## NaBO2 (P2_1/c, No. 14)
r²SCAN results
density: 2.48 g/cm³
energy above competing phases: 35 meV/atom
cohesive energy: 5.64 eV/atom
measured: NaBO2 (hexagonal, R-3c): density = 2.464 g/cm³

## H6Si2O (P2_1, No. 4)
r2SCAN+D4 results
density: 1.24 g/cm³
energy above competing phases: 55 meV/atom

## mercury iron fluoride HgFeF5 (Immm, No. 71)
r2SCAN+U results
density: 5.50 g/cm³
energy above competing phases: 36 meV/atom

## iron vanadium selenide FeV2Se4 (C2/m, No. 12)
r²SCAN results
density: 5.81 g/cm³
energy above competing phases: 29 meV/atom
cohesive energy: 4.25 eV/atom
states at Fermi level: 0.20 per eV per atom

## CsTaP2O8 (P-3, No. 147)
r²SCAN results
density: 4.16 g/cm³
energy above competing phases: -26 meV/atom
cohesive energy: 5.87 eV/atom

## Sc-W-Rh compound ScW2Rh (P4mm, No. 99)
r²SCAN results
density: 13.05 g/cm³
energy above competing phases: 422 meV/atom
cohesive energy: 6.47 eV/atom
states at Fermi level: 0.31 per eV per atom

## zirconium oxide Zr6O (P-31m, No. 162)
r²SCAN results
density: 6.53 g/cm³
energy above competing phases: 15 meV/atom
cohesive energy: 6.14 eV/atom
states at Fermi level: 0.57 per eV per atom

## Fe8N7 (P-42m)
r²SCAN results
density: 5.42 g/cm³
energy above competing phases: 115 meV/atom
cohesive energy: 4.75 eV/atom
states at Fermi level: 0.28 per eV per atom

## BaSr2O4 (Immm, No. 71)
r²SCAN results
density: 5.08 g/cm³
cohesive energy: 4.94 eV/atom

## Zr-Ir-Al compound ZrIrAl (P-62m, No. 189)
r²SCAN results
density: 9.91 g/cm³
cohesive energy: 6.47 eV/atom
states at Fermi level: 0.553 per eV per atom

## CuFe2VS4 (P-42m)
r²SCAN results
density: 3.73 g/cm³
energy above competing phases: 26 meV/atom
cohesive energy: 4.43 eV/atom

## LiZrFe4Co6 (P4/mmm)
GGA-PBE results
density: 7.61 g/cm³
energy above competing phases: 78 meV/atom
cohesive energy: 4.85 eV/atom
states at Fermi level: 0.38 per eV per atom

## manganese vanadium oxide Mn2VO4 (Cm, No. 8)
r²SCAN results
density: 4.84 g/cm³
energy above competing phases: 64 meV/atom
cohesive energy: 5.43 eV/atom
states at Fermi level: 0.11 per eV per atom

## gold molybdenum fluoride Au3Mo2F20 (P4/m, No. 83)
r2SCAN+U results
density: 3.20 g/cm³

## sodium nickel ruthenium oxide NaNiRuO4 (P-1, No. 2)
r²SCAN results
density: 4.83 g/cm³
energy above competing phases: 13 meV/atom
cohesive energy: 4.67 eV/atom

## magnesium nickel phosphide MgNi5P3 (Cmcm, No. 63)
r²SCAN results
density: 5.98 g/cm³
cohesive energy: 4.43 eV/atom
states at Fermi level: 0.41 per eV per atom